Ta substituting for Lu in zircon-type LuVO4 in I41/amd (1 in 6) was studied in PBEsol+DMFT, where its highest long-lived on-site d-electron moment in the paramagnetic (PM) phase equals 0.963 Bohr magnetons and its largest instantaneous d-electron local moment equals 1.608 Bohr magnetons.
Within DFT-PBEsol, the tetragonal Cr2Rh3Zn(110) surface in P4/mmm (6.3 Å slab) is found to have an E_vac − EF of 4.81 eV.